DFT results

Hf2PdSi2 in Immm was studied in r2SCAN+SOC, where its volume equals 16.4 A^3/atom.

V7Mo in I4/mmm was studied in PBEsol, where its elastic modulus C33 equals 316.6 GPa, its elastic modulus C44 equals 21.02 GPa, its Poisson's ratio (Voigt–Reuss–Hill average) equals 0.415, its longitudinal sound velocity vl (polycrystalline) equals 6.003 km/s, its aggregate shear-wave velocity VS equals 2.286 km/s and its Debye temperature from elastic constants equals 326.6 K.

FrScTe2 in P63/mmc was studied in PET-MAD-S 1.6 (machine-learned potential), where its volume equals 36.8 A^3/atom.

Within r2SCAN, SrPt2B2N in I4/mmm (at 5 GPa) is found to have a calculated band gap of 0.00 eV.